Computed values

[PET-OMat-S (machine-learned potential)] orthorhombic Mg7Se6Te2Zn (Amm2): formation energy per atom = -1.07 eV atom⁻¹
[vdW-DF-cx] hexagonal AsBInN (P-6m2) (remark: doubtful): conduction-band effective mass = 0.19 mₑ